Calculated properties

Calculations on Ba5Mg (P4/mmm, No. 123) with DFT-r2SCAN yield a heat of formation of 0.01 eV per atom.

With MACE-MPA-0 (machine-learned potential), we obtain for Fe5Pt4Pd (Pmmm, No. 47) a heat of formation of -0.20 eV per atom.